DFT results

At the LAK level, ordered FeSn1.5Si0.5 in I4mm, tetragonal (remark: doubtful: it includes the strain energy of another functional's geometry) shows an excess enthalpy over a mechanical mixture of P4/mmm FeSi2 and P4/mmm FeSn2 of 110.9 meV/atom.